First-principles data

Crystal, Space group, Case, Theory, Remark, Result
CaSc2TiO6, R3, "Sc vacancy, site 3a at 0 0 0.72", hybrid DFT (HSE06), further charges may be stable, transition level ε(3+/2+) measured from the VBM 0.56 eV
m-VLaO₄, -, "vacancy on the O sublattice (v_O), 4e site (0.39, 0.22, 0.12)", r2SCAN with HSE06 band edges, further charges may be stable, transition level ε(+/0) measured from the VBM 3.94 eV; donor ionization energy (+/0) 1.21 eV